Computed values

Crystal & Symmetry & Case & Functional & Remark & Result \\
\hline
iridium interstitial in amorphous Ta2N & - & largest interstitial voids as initial sites, relaxed, arithmetic mean over sites & r2SCAN meta-GGA & not checked against measurements; a learned potential made the glass & solution energy with bulk iridium as the reference state -0.71 eV \\
MoN & Pnma & Ag on Mo's site, rich limits set by the pure elements or spontaneous vacancies, ignoring other compounds & optB86b-vdW on r²SCAN geometries & not checked against measurements; the perfect host can distort, which makes this less sure & solution energy of Ag under Mo-rich conditions, relative to bulk Ag 3.72 eV; solution energy of Ag under N-rich conditions, relative to bulk Ag 2.65 eV \\
trigonal C1 W2 & P-31m & point defect Al_C, most favorable crystallographically distinct site & r2SCAN meta-GGA & not checked against measurements & defect formation energy of dissolved Al, carbon chemical potential from diamond, Al from its bulk 4.44 eV \\
amorphous Si44N62H26 (a model of SiN:H at 20 at.% H concentration) & - & one H2O molecule, most stable site in a single supercell, center 2.04 Å from the nearest unperturbed host atom, shortest guest–host distance d(O–H) = 1.95 Å & PBE0-D3(BJ) on r²SCAN+rVV10 geometries & not checked against measurements; the glass is a bond-switching model; for the intact gas, which may also react with the glass & binding energy of the dissolved species in the host (free gas as zero, negative if bound) -0.66 eV \\
Si46N32C26H28 model of a-SiCN:H at 21 at% H & - & one H2 molecule, deepest energy well in a single cell, centered 2.6 Å from the closest atom of the undisturbed matrix, with a closest H–H contact of 2.51 Å & rev-vdW-DF2 on r²SCAN+rVV10 geometries & not checked against measurements; the glass is a bond-switching model; for the intact gas, which may also react with the glass & binding energy of the dissolved species in the host (free gas as zero, negative if bound) -0.17 eV \\
iridium interstitial in amorphous TiN & - & largest interstitial voids as initial sites, relaxed, arithmetic mean over sites & PBEsol on r²SCAN geometries & not checked against measurements; a learned potential made the glass & solution energy with bulk iridium as the reference state 0.81 eV \\
aluminum interstitial in amorphous W50Si20N30 & - & largest interstitial voids as initial sites, relaxed, arithmetic mean over sites & PBEsol on r²SCAN geometries & not checked against measurements; a learned potential made the glass; the glass settled further at some sites & solution energy with bulk aluminum as the reference state -0.31 eV \\
CH2-bridged OSG (SiCOH) with CH2 at 25% of the bridging sites (modeled as Si32C16O48H32) & - & one NO molecule, most stable site in a single supercell, center 2.93 Å from the nearest unperturbed host atom, shortest guest–host distance d(N–O) = 2.76 Å & r²SCAN on r²SCAN+rVV10 geometries & not checked against measurements; the glass is a bond-switching model; the search can miss sites where the gas takes an electron or reacts & binding energy of the dissolved species in the host (free gas as zero, negative if bound) -0.14 eV \\
hexagonal B2 Zr1 & P6/mmm & point defect Ni_B, chemical potentials bounded by the elemental phases or spontaneous vacancy formation, competing compounds not considered & RPBE on r²SCAN geometries & not checked against measurements; may not be converged with the cell's size & solution energy of Ni under Zr-rich conditions, relative to bulk Ni 0.51 eV; solution energy of Ni under B-rich conditions, relative to bulk Ni 2.00 eV \\
tetragonal Al1 N2 Ti1 & I41/amd & point defect Co_Ti, ordered alloy & PBEsol on r²SCAN geometries & not checked against measurements & solution energy of Co relative to bulk Co and bulk Ti 3.90 eV \\
cubic Co & Fm-3m & F at a vacancy trap site, FM order, 9 Co around F, vacancy creation included, F from HF decomposition with H2 evolution & r²SCAN on rescaled RPBE geometries & not checked against measurements; this functional tends to overestimate metals' moments & dissolution energy neglecting zero-point vibrations 3.22 eV; solution energy including RPBE zero-point energy 3.13 eV \\
amorphous SiO2 with one OH group per six Si atoms (Si36O75H6 model) & - & one CH4 molecule, most stable site in a single supercell, center 3 Å from the nearest unperturbed host atom, shortest guest–host distance d(H–O) = 2.53 Å & PBE0-D3(BJ) on r²SCAN+rVV10 geometries & not checked against measurements; the glass is a bond-switching model & binding energy of the dissolved species in the host (free gas as zero, negative if bound) -0.26 eV \\
tetragonal N1 Ti2 & P42/mnm & point defect Si_N & PBEsol on r²SCAN geometries & not checked against measurements & solution energy of Si relative to bulk Si and N2 5.59 eV \\
tetragonal Al3 Ti1 & I4/mmm & point defect Si_Al, lowest-energy inequivalent site, rich limits bounded by the elemental phases or spontaneous vacancy formation, competing compounds not considered & r2SCAN meta-GGA & not checked against measurements & solution energy of Si under Ti-rich conditions, relative to bulk Si -0.73 eV; solution energy of Si under Al-rich conditions, relative to bulk Si -0.15 eV \\
NiAl & Pm-3m & Mg on Ni's site, rich limits set by the pure elements or spontaneous vacancies, ignoring other compounds & PBEsol on r²SCAN geometries & not checked against measurements & solution energy of Mg under Ni-rich conditions, relative to bulk Mg 2.16 eV; solution energy of Mg under Al-rich conditions, relative to bulk Mg 1.04 eV \\
cubic Al2 Pt1 & Fm-3m & point defect F_i, most favorable position, F surrounded by 2 Al and 1 Pt atoms, supplied by HF decomposition with H2 evolution & RPBE on rescaled r²SCAN geometries & not checked against measurements; a lower, broken-up form of the interstitial isn't counted & dissolution energy neglecting zero-point vibrations 1.37 eV; E_sol incl. r2SCAN ZPE 1.32 eV \\